{"formula": "C9H5N3", "sg": "P21/c, monoclinic", "xc": "r2SCAN+rVV10", "calculated bandgap [eV]": 2.5}
{"formula": "BiScIn2S6", "sg": "P21/m, monoclinic", "xc": "HSE06", "calculated bandgap [eV]": 2.5}
{"formula": "ordered In0.5Al0.5O", "sg": "R-3m, rhombohedral", "xc": "HSE06", "calculated bandgap [eV]": 0.0}
{"formula": "MgInCrS4", "sg": "Imma, orthorhombic", "xc": "HSE06", "calculated bandgap [eV]": 2.5}
{"formula": "Mg4NiCu", "sg": "P4/mcc, tetragonal", "xc": "r²SCAN", "calculated bandgap [eV]": 0.0}
{"formula": "K3Nd(PO4)2", "sg": "P21/m", "xc": "r²SCAN", "remark": "4f levels left out", "calculated bandgap [eV]": 5.6}
{"formula": "Na2BaBiH", "sg": "P4/mmm, tetragonal", "xc": "r2SCAN+rVV10", "calculated bandgap [eV]": 0.1}
{"formula": "HfTa2Mo", "sg": "P4/mmm, tetragonal", "xc": "r²SCAN", "calculated bandgap [eV]": 0.0}
{"formula": "BaPt2As2", "sg": "I4/mmm", "xc": "HSE06", "calculated bandgap [eV]": 0.0}
{"formula": "LaTeO4Cl", "sg": "C2/m, monoclinic", "xc": "r²SCAN", "calculated bandgap [eV]": 2.8}
{"formula": "C16H22STi", "sg": "P-1, triclinic", "xc": "HSE06", "calculated bandgap [eV]": 3.6}
{"formula": "TlNiRu2O8", "sg": "C2/m, monoclinic", "xc": "HSE06", "calculated bandgap [eV]": 0.0}